Calculated properties

| Compound | System | Method | Remark | Result |
|---|---|---|---|---|
| O out-diffusion at the Al/Rh-terminated RhAl(110) surface | 4 O* per cell, areal density 5.3 nm⁻², weakest-binding O emerging from its minimum-energy site ≤ 2.15 Å deep to its minimum-energy surface site, other O* staying adsorbed | r²SCAN+rVV10 + harmonic transition-state theory on rescaled rev-vdW-DF2 geometries and vibrations | not checked against measurements | log₁₀[k(200 °C)/s⁻¹] 10.8; log₁₀[k(300 °C)/s⁻¹] 11.2; log₁₀[k(400 °C)/s⁻¹] 11.5 |
| bare (10-10) face of GaN | C atom (in C4H12NSi; bonded to 3 H and Si; one of 2 alike) of reacted SiMe3(NMe2) (split into C4H12NSi (on Ga and N) and CH3 (on Ga)), surface coverage 1.01 nm⁻² | PBEsol ΔSCF on r²SCAN+rVV10 geometries | not checked against measurements; other products may be lower | shift in carbon 1s binding energy from its value for C bonded to 3 H and one Si in N,N-dimethyltrimethylsilylamine vapour -0.35 eV |
| amorphous InGaZnO_x (In/Ga/Zn molar ratio 3/1/2) | O atom (bonded to 2 In and 1 Zn; to 3 In and 1 Zn without the defect; 3.02 Å from the defect) at interstitial H (charge -1; as a hydroxyl; nearest metals In at 2.6 Å, In at 2.6 Å, Ga at 2.7 Å, Zn at 2.8 Å and In at 3.1 Å) | DFT-r2SCAN | not checked against measurements; a learned potential made the glass; it may ionize in a larger cell; metals trap two of the electrons, and in HSE06 such forms are almost never as stable as charge +1; without the cell's charged background, about 0.2 eV higher per unit of positive charge; with the core hole its sign may differ | O 1s BE shift (initial state only) vs. mean O BE of the defect-free film -1.03 eV; ΔEB(O 1s, initial state) with respect to the same site in the defect-free cell -0.64 eV |
| reaction in water of the H2PO4⁻ anion with the silicon nitride model compound Si(NH2)3-NHSiH3 to break the Si–N bond | 1 M etchant, 3 more waters treated explicitly, associative channel | r²SCAN-D4/SMD//B3LYP-D4 | this method missed its lab check; probably overstates the barrier, as another protonated group would leave first; ωB97M-V's Si-N barriers are far below those from measured etch rates | ΔG‡ at 25 °C (maximum rise in G from the reactants or any prior on- or off-path minimum) 46.8 kJ/mol; log10(k_Eyring/s⁻¹) per bond at 25 °C with 1 mol/L etchant 4.6 |